DFT results

At the RPBE on r²SCAN geometries level, Ir on Ni's site in amorphous Ni50Zr50 (mean over sites) (remark: not checked against measurements; a learned potential made the glass; only 2 sites gave a value; sites were chosen for an easy hop of the host's atom) shows a vacancy binding energy, E_b, with a neighbouring Ni vacancy (positive if attractive) of 0.06 eV and a ΔE‡ for the hop into a neighboring Ni vacancy of 0.38 eV.
At the DFT (r2SCAN) level, gold in place of an nickel atom in amorphous Ni50Zr50 (site average) (remark: not checked against measurements; a learned potential made the glass; only 1 site gave a value; sites were chosen for an easy hop of the host's atom) shows a vacancy binding energy, E_b, with a neighbouring Ni vacancy (positive if attractive) of -0.11 eV and a ΔE‡ for the hop into a neighboring Ni vacancy of 0.40 eV.
According to PBEsol on r²SCAN geometries, Ir on Ni's site in amorphous Ni60Nb40 (mean over sites) (remark: not checked against measurements; a learned potential made the glass; only 2 sites gave a value; sites were chosen for an easy hop of the host's atom) has a vacancy binding energy, E_b, with a neighbouring Ni vacancy (positive if attractive) of 0.14 eV and a ΔE‡ for the hop into a neighboring Ni vacancy of 0.42 eV.
According to RPBE on r²SCAN geometries, antimony in place of an nickel atom in amorphous Zr61Ni39 (site average) (remark: not checked against measurements; a learned potential made the glass; some hops differ from the host atom's; only 2 sites gave a value; sites were chosen for an easy hop of the host's atom) has a vacancy binding energy, E_b, with a neighbouring Ni vacancy (positive if attractive) of 0.14 eV.
According to PBEsol on r²SCAN geometries, aluminum in place of an nickel atom in amorphous Zr61Ni39 (site average) (remark: not checked against measurements; a learned potential made the glass; some hops differ from the host atom's; only 2 sites gave a value; sites were chosen for an easy hop of the host's atom) has a vacancy binding energy, E_b, with a neighbouring Ni vacancy (positive if attractive) of -0.13 eV.
According to DFT (r2SCAN), Ru on Ni's site in amorphous Ni50Ta50 (mean over sites) (remark: not checked against measurements; a learned potential made the glass; only 2 sites gave a value; sites were chosen for an easy hop of the host's atom) has a vacancy binding energy, E_b, with a neighbouring Ni vacancy (positive if attractive) of 0.24 eV and a ΔE‡ for the hop into a neighboring Ni vacancy of 1.38 eV.
According to RPBE on r²SCAN geometries, ruthenium in place of an nickel atom in amorphous Ni50Zr50 (site average) (remark: not checked against measurements; a learned potential made the glass; only 1 site gave a value; sites were chosen for an easy hop of the host's atom) has a vacancy binding energy, E_b, with a neighbouring Ni vacancy (positive if attractive) of -0.07 eV and a ΔE‡ for the hop into a neighboring Ni vacancy of 0.58 eV.
At the RPBE on r²SCAN geometries level, rhodium in place of an nickel atom in amorphous Ni55W45 (site average) (remark: not checked against measurements; a learned potential made the glass; sites were chosen for an easy hop of the host's atom) shows a vacancy binding energy, E_b, with a neighbouring Ni vacancy (positive if attractive) of 0.06 eV.